Simulation summary

r2SCAN+SOC gives Ti2Nb (Cmcm) a formation energy of 0.09 eV per atom.